First-principles data

[DFT (r2SCAN)] α-cesium perrhenate (001), film 7.3 angstroms in thickness: theoretical band gap = 4.66 eV